formula; space group; case; method; remark; result
W2MoSi6; C222; -; r2SCAN meta-GGA; -; formation energy -0.31 eV/atom
hcp Li; -; -; DFT (PBE); doubtful; lowest optical phonon at the zone centre (negative if imaginary) 96.65 cm⁻¹
SnSSe; Cm; +1.6% biaxial strain in (001), no Poisson relaxation; PBE+D3(BJ); -; "hole mass (harmonic mean over directions) 0.608 m_e; energy relative to the unstrained cell 5.187 meV/atom; mean in-plane stress, positive in tension 2.132 GPa"
AlCu2Co2; Imm2; -0.5% uniaxial strain parallel to [100]; PET-OMat-S (machine-learned potential); -; volume 11.8 Å³/atom
Sb2S3; -; sheet, +1.5% biaxial strain in its plane; DFT (PBEsol); -; "hole mass (harmonic mean over directions) 2.470 m_e; energy relative to the unstrained cell 1.953 meV/atom; mean in-plane stress, positive in tension 0.515 N/m"
TiZrBa2O6; P4/mmm; (001) plane strained biaxially by -1.2%; rigid-ion Morse (force field); -; "energy relative to the unstrained cell 4.352 meV/atom; mean in-plane stress, positive in tension -4.333 GPa"
Nb5ZrN6; Cmmm; -; r2SCAN meta-GGA; -; formation energy -1.30 eV/atom
HfNbO4; Pc; -; DFT (PBE); -; volume 11.3 Å³/atom
Mn2Te3; R-3c; -; WC; -; "density of states within about 0.2 eV of the Fermi level 0.743 states/eV per atom; largest spin moment on one atom 2.760 μB"
GeBiSbTe4; -; 2D slab; DFT (PBEsol); -; "lattice constant a 4.229 Å; mean distance to the nearest neighbour 2.971 Å; height between the outermost atoms 11.03 Å"
Ni4GeSi3; Pm; -; PET-OMat-S (machine-learned potential); -; volume 12.5 Å³/atom
rock salt ScN; Fm-3m; +3.6% biaxial strain in (001), no Poisson relaxation; WC; -; "energy relative to the unstrained cell 42.10 meV/atom; mean in-plane stress, positive in tension 15.10 GPa"
InAlO3; R32; -4.5% biaxial strain in the (0001) plane, other dimensions held; HSE06@PBE; -; theoretical band gap 5.05 eV
RuV2TaCN3; P3m1; -; r²SCAN+rVV10; doubtful: it includes the strain energy of another functional's geometry; formation energy -0.63 eV/atom
MnCdTe2; P4/mmm; -; WC; not the ground state; net magnetic moment 1.19 μB/atom
TiWAl6; P4/mmm; -; DFT (PBEsol); -; "density of states within about 0.2 eV of the Fermi level 0.346 states/eV per atom; shear modulus (Hill average) 97.21 GPa; Young's modulus (Hill average) 234.2 GPa; elastic constant C11 222.3 GPa; elastic constant C12 121.9 GPa; elastic constant C13 55.99 GPa"
Mo2W2NbTa; Amm2; (100) plane strained biaxially by -0.8%; DFT (PBEsol); -; "lattice constant a 3.195 Å; lattice constant b 4.484 Å; lattice constant c 13.35 Å; density 14.47 g/cm³; mean distance to the nearest neighbour 2.709 Å; shortest distance from Mo to its first shell of neighbours 2.687 Å"
Cu2CaSrSe4; P4/mmm; -2.25% biaxial strain in (100), no Poisson relaxation; DFT (PBE); -; "density of states within about 0.2 eV of the Fermi level 0.314 states/eV per atom; energy relative to the unstrained cell 7.710 meV/atom; mean in-plane stress, positive in tension -2.332 GPa"
Ni6FeMn; P4/mmm; (100) plane strained biaxially by +1%; MEAM (force field); -; "energy relative to the unstrained cell 1.654 meV/atom; mean in-plane stress, positive in tension 2.321 GPa"
Ni2RuSi6; P-3m1; -; MACE-MPA-0 (machine-learned potential); -; volume 14.0 Å³/atom
Ga2Pd2Sm; I4/mmm; (110) plane strained biaxially by -2%; LDA (VWN); -; "density of states within about 0.2 eV of the Fermi level 2.341 states/eV per atom; spin polarisation near the Fermi level 77.54 %; largest spin moment on one atom 5.586 μB"
InSc4N5; Immm; +2.4% uniaxial strain parallel to [001]; DFT-LDA; -; mean electron effective mass 0.28 m_e
CrTi2HfN4; Pmmm; -; DFT (PBE); doubtful: it includes the strain energy of another functional's geometry; formation energy -1.44 eV/atom
VTi2CN2; C2/m; -; DFT (PBEsol); -; "lattice constant a 5.131 Å; lattice constant b 8.868 Å; lattice constant c 5.138 Å; density 5.622 g/cm³; mean distance to the nearest neighbour 2.060 Å; β of the conventional cell 109.4 °"